Q: What does rev-vdW-DF2 give for boron phosphide stacked AbA Ac on WSSe whose S, W and Se planes run from the bottom up (atomic planes listed from the bottom, A/B/C for anions, layers strained to share one in-plane unit cell) (remark: not checked against measurements)?
A: The potential step ΔV (upper minus lower vacuum) is 796.6 mV.